Formula	Case	Theory	Remark	Segregation energy from a substitutional site in bulk Mo (negative if bound) (most stable site) [eV]
Cr at the coincidence interface of Mo(110) with Ti-terminated TiN(111)	one solute atom per 0.98 nm², matched at 14:13 surface cells, rotated by 0.8°, TiN strained by 0.2% and -2.7%	GGA-PBEsol	not checked against measurements; an idealized interface, with no sites tried inside the TiN	0.03
Br at the bcc Mo Σ9 (114)[1-10] symmetric tilt GB	one solute atom per 0.84 nm²	r²SCAN	this method missed its lab check	-1.84